Computed values

According to PBEsol ΔSCF on r2SCAN+rVV10 geometries, a surface Zn atom (bonded to O and 2 F, and to N of the adsorbate; 0.2 Å below the adsorbate-free surface's top heavy atom) beside intact adsorbed pyridine on fluorinated wurtzite ZnO(10-10), with 11.9 F per nm² (coverage 0.75 per nm²) (remark: its lab check passed, but had no case like this; the surface is metastable, as it has a lower form; a bond of the surface opens) has a ΔEB(Zn 2p3/2) relative to the substrate line of 0.44 eV.